Computed values

Mg substituting for Li in LiC (Immm) (under -1% of biaxial strain in the (001) plane, 1 in 32) was studied in DFT-PBE, where its a-axis lattice constant equals 3.592 Å, its lattice parameter b equals 4.782 Å, its c-axis length equals 5.417 Å, its average distance from the impurity site to the 7 nearest atoms equals 2.344 Å and its per-atom volume change ΔV/V0 equals 0.551 %.
Within DFT-PBEsol, the (001) surface of intermetallic AgCu6 (C2/m, no. 12) (17.2 Å thin film) is found to have a computed bandgap energy of 0.00 eV.